Crystal & Symmetry & Case & Method & Heat of solution of Se on N's site [eV] & Heat of solution of Se on N's site at saturation [eV] & Change of volume by one atom of Se on N's site [Å³] \\
\hline
Zr2GaN (zirconium gallium nitride) & No. 194 & Se at infinite dilution & r2SCAN & 0.28 & 2.81 & 17.0 \\